First-principles data

RhCl(CO)2(ads) → Rh(CO)2(ads) + Cl(ads) on Rh(211) at a CO precoverage of 7.5 nm⁻², supercell area of 1.07 nm²
functional: r2SCAN+rVV10//rev-vdW-DF2
remark: the same calculation in rev-vdW-DF2 missed its lab check on clean surfaces' barriers; any barrier to entering the layer is left out; the slab's lower magnetic state isn't used
apparent activation energy relative to the gas-phase reactant: -3.37 eV

the reaction AlH3(N(CH3)3)* → AlH3* + N(CH3)3* on Al/Sc-terminated Al3Sc(111) precovered with 3.4 N(CH3)2 per nm², 1.16 nm² cell
functional: r2SCAN+rVV10//rev-vdW-DF2
remark: the same calculation in rev-vdW-DF2 missed its lab check on clean surfaces' barriers; the layer rearranges into a higher form than its reference, and a lower one may exist; only an estimate, as no saddle converged
apparent activation energy relative to the gas-phase reactant: -0.03 eV
transition-state energy relative to that on the clean surface, both referenced to the gas phase: 0.83 eV

the reaction N2H4* → 2 NH2* on Ru(10-15) precovered with 8.9 O per nm², 1.35 nm² cell
functional: r2SCAN+rVV10//rev-vdW-DF2
remark: the same calculation in rev-vdW-DF2 missed its lab check on clean surfaces' barriers; the layer rearranges into a higher form than its reference, and a lower one may exist; the search may have missed a lower arrangement of the layer; any barrier to entering the layer is left out
apparent activation energy relative to the gas-phase reactant: -1.12 eV

elementary step Zn(C2H5)2* → Zn(C2H5)* + C2H5* on Mo(110) at an Cl precoverage of 8.0 nm⁻², supercell area of 1.12 nm²
functional: rev-vdW-DF2
remark: this method missed its lab check on clean surfaces' barriers; the saddle has no imaginary mode on a rigid slab; the layer rearranges into a higher form than its reference, and a lower one may exist
apparent activation energy relative to the gas-phase reactant: -0.29 eV
transition-state energy relative to that on the clean surface, both referenced to the gas phase: 1.36 eV

Si2Cl6* dissociation to 2 SiCl3* on CoSi(100) (mixed Co/Si termination) with a CO coverage of 3.4 nm⁻², supercell area of 1.17 nm²
functional: RPBE//rev-vdW-DF2
remark: any barrier to entering the layer is left out; only an estimate, as no saddle converged
apparent activation energy relative to the gas-phase reactant: 2.22 eV

bond-breaking step Ir(CH2CHCH2)(CO)3* → Ir(CH2CHCH)(CO)3* + H* on oxygen-precovered iridium (111), 7.4 O nm⁻², supercell area of 1.61 nm²
functional: optB88-vdW//rev-vdW-DF2
remark: the same calculation in rev-vdW-DF2 missed its lab check on clean surfaces' barriers; the barrier may be far too high, as the path may not begin at the reactant's lowest pose
apparent activation energy relative to the gas-phase reactant: -1.01 eV

reaction Ti(CH3)2Cp2* → Ti(CH2)(CH3)Cp2* + H* on Si-terminated C54-TiSi2(111) precovered with 13.2 H per nm², supercell area of 1.82 nm²
functional: rev-vdW-DF2
remark: this method missed its lab check on clean surfaces' barriers; the layer has a lower arrangement that the search missed; the barrier may be too high, as the path starts above the reactants' lowest state; the surface itself rearranges; counts from the reactant's rearranged layer; the top may be too high, as its layer is in a higher form than the reactant's; the search may have missed a lower arrangement of the layer; may include a further rebuilding of the surface; only an estimate, as no saddle converged
apparent activation energy relative to the gas-phase reactant: 1.44 eV
transition-state energy relative to that on the clean surface, both referenced to the gas phase: 1.63 eV

SiHCl3* → SiCl3* + H* on a RuSi(110) slab (CsCl type, Ru/Si-terminated) with a preadsorbed O coverage of 12.3 nm⁻², supercell area of 0.97 nm²
functional: optB88-vdW//rev-vdW-DF2
remark: the same calculation in rev-vdW-DF2 missed its lab check on clean surfaces' barriers; the layer has a lower arrangement that the search missed; the barrier may be too high, as the path starts above the reactants' lowest state; the surface itself rearranges; counts from the reactant's rearranged layer; the top may be too high, as its layer is in a higher form than the reactant's; the search may have missed a lower arrangement of the layer; may include a further rebuilding of the surface
apparent activation energy relative to the gas-phase reactant: 1.35 eV